Computed values

At the r2SCAN level, MoRhPt4 [C2/m] shows a magnetic moment of 0.00 μB per atom.